DFT-r2SCAN gives a (010)-oriented surface of Sc3GeSe2 in Immm a vacuum work function of 3.3 eV.